an O vacancy near the interface of amorphous HfO2 on amorphous Al2O3, 5.5 Å into the amorphous HfO2 from interface 1 by HSE06 (remark: one site in one model; a lower structure may be missing; this method missed its lab check) => thermodynamic charge-state transition energy (+2/0) measured from the valence band top of amorphous HfO2 4.40 eV